Computed values

| crystal | space group | case | functional | result |
|---|---|---|---|---|
| Ni4GeSi3 | P21 | at 10 GPa | PBE | density of states within about 0.4 eV of the Fermi level 0.375 states/eV per atom |
| Pt3NiSi4 | P21/m | +2.4% shear strain between [100] and [010] | PBEsol | density of states within about 0.4 eV of the Fermi level 0.264 states/eV per atom; energy relative to the unstrained cell 1.947 meV/atom; shear stress 1.860 GPa |
| V₃Hf₂Ta₃C₈ | Pm | biaxially strained by +3% in the (100) plane | r²SCAN+rVV10 | density of states within about 0.4 eV of the Fermi level 0.472 states/eV per atom |
| W₅Ge₃ | I4/mcm | - | PBE | density of states within about 0.4 eV of the Fermi level 0.589 states/eV per atom |